Computed values

According to PET-OMat-S (machine-learned potential), Si-site Al (5-fold site) in lanthanum iridium silicide LaIrSi₃ (I4mm, No. 107) (1/15 substitution) has an energy of substitution of 0.30 eV.

According to PET-OMat-S (machine-learned potential), I-site S in silver iodide AgI (I4/mmm, No. 139) (biaxial ε_∥ = -0.8% on (001), doping level 1/16) has an energy of substitution of 0.63 eV.